First-principles data

* ZrTi3N4 (space group I4/mmm), C substituting for N (next to 4 Ti and 2 Zr), 1 in 16: DFT (PBEsol) electronic density of states near the Fermi level (within about 0.4 eV) 0.403 states/eV per atom
* MgYCu (space group Pbcm), In substituting for Mg, 1 in 8: HSE06 hybrid DFT substitution energy -0.85 eV
* BiY4As2Se (space group P2/m), Lu-on-Y substitution (Lu_Y) (next to 3 As, 2 Bi and 1 Se), site fraction 1/16: r2SCAN meta-GGA unit-cell parameter a 7.244 Å, lattice constant b 4.182 Å, unit-cell edge length c 7.305 Å, avg. dopant–NN distance (6 neighbors) 2.936 Å, relative change in volume per atom -0.433 %
* Cr3N2 (chromium nitride) (space group R-3c), neutral C in an interstitial position (C_i), periodic cell with 40 atoms: r2SCAN meta-GGA (remark: doubtful: the average over energy may be far from the value at the Fermi level itself, and can even change the other way) electronic density of states near the Fermi level (within about 0.4 eV) 0.934 states/eV per atom
* CaRh4As3 (calcium rhodium arsenide) (space group P4/mmm), Ge-on-As substitution (Ge_As) (8-fold site), site fraction 1/12: r2SCAN meta-GGA unit-cell parameter a 4.090 Å, unit-cell edge length c 8.099 Å, avg. dopant–NN distance (8 neighbors) 2.517 Å, relative change in volume per atom 0.007 %
* Ag2AuVTe4 (silver gold vanadium telluride) (space group P-42m): DFT (PBEsol) harmonic mean of the directional hole effective masses 0.352 m₀, median energy of optical transitions 2.582 eV
* Pb2Sn2S3Se (space group P4mm): r2SCAN meta-GGA (remark: doubtful: the gap is so narrow that the bands may be inverted) harmonic mean of the directional hole effective masses 0.185 m₀
* YCu3Ga2 intermetallic (space group Cmmm), Ag-on-Cu substitution (Ag_Cu) (8-fold site), site fraction 1/18: OFR2 (remark: doubtful: it includes the strain energy of another functional's geometry) substitution energy 0.46 eV
* HfNi2Si2 (space group I4/mmm), Zn substituting for Si, 1 in 10: r2SCAN meta-GGA electronic density of states near the Fermi level (within about 0.4 eV) 0.571 states/eV per atom
* Zr2NiAu3Al2 (space group P3m1), neutral C interstitial, 32-atom cell, from the pure elements: r2SCAN meta-GGA energy of formation 0.56 eV
* GaSn2Sb (gallium tin antimonide) (space group I-42d): DFT (PBEsol) elastic-constant Debye temperature TD 212.0 K
* YRhF6 (space group R-3), neutral F vacancy, 32-atom cell: DFT (PBEsol) total spin magnetic moment of the cell 1 μB, max. atomic spin moment ms 0.638 μB
* BaZrP2 (barium zirconium phosphide) (space group R-3m), neutral Li in an interstitial position (Li_i), 28-atom supercell, elemental reference states: DFT-LDA (remark: doubtful: it includes the strain energy of another functional's geometry) energy of formation -0.59 eV
* Sr2Au3Zn4Sn intermetallic (space group P-4m2): r2SCAN meta-GGA unit-cell parameter a 4.443 Å, unit-cell edge length c 10.99 Å
* Ba8Sr6Ir intermetallic (space group R-3): HSE06 hybrid DFT (remark: doubtful: it includes the strain energy of another functional's geometry) heat of formation -0.08 eV atom⁻¹
* PH4I (space group P4/nmm), sheet, 2 layers: r²SCAN+D4 electron affinity 3.19 eV
* hcp Sn (space group P63/mmc), (0001) surface, thickness t = 16.0 Å: r2SCAN meta-GGA mean NN distance 3.261 Å, slab thickness d between the centres of the outermost atoms 13.94 Å, shortest interatomic distance 3.261 Å
* BaPdCuSi (barium palladium copper silicide) (space group R3m), (11-20) surface, thickness t = 8.4 Å: DFT (PBEsol) work function Φ 3.20 eV
* Pd3CuZn intermetallic (space group Cmcm), neutral Zn vacancy defect (v_Zn), periodic cell with 30 atoms: r2SCAN meta-GGA average nearest-neighbor outward relaxation at the defect site -0.043 Å, largest atomic shift in the host crystal 0.070 Å
* K4Ta3NbO12 (space group Im-3m): r2SCAN meta-GGA unit-cell parameter a 7.983 Å
* LaRu2Ge2 (space group I4/mmm), (100) surface, 6.4 Å film: PBEsol+DMFT maximum dynamically screened moment of a d shell in the paramagnetic state 0.163 μB, max. instantaneous d moment 1.499 μB, QP mass enhancement 1.159
* Zr5C3N2 (space group R-3m), neutral H in an interstitial position (H_i), 40-atom supercell, elemental reference states: r2SCAN meta-GGA energy of formation 1.14 eV
* Rb2NaMnO4 (rubidium sodium manganese oxide) (space group P21/m), S-on-O substitution (S_O) (site 1 of 3), site fraction 1/16: HSE06 hybrid DFT calculated maximum bandgap in the neighbourhood of the Fermi energy 3.036 eV, calculated E_LUMO − E_HOMO 3.036 eV, total spin magnetic moment of the cell 8 μB, max. atomic spin moment ms 1.659 μB
* Sr3Zn3Ga intermetallic (space group P-1): DFT (PBEsol) heat of formation -0.25 eV atom⁻¹